[PET-OMat-S (machine-learned potential)] MnPtNiIn (No. 216): elastic constant C11 = 118.8 GPa, elastic constant C12 = 151.1 GPa, elastic constant C44 = 63.30 GPa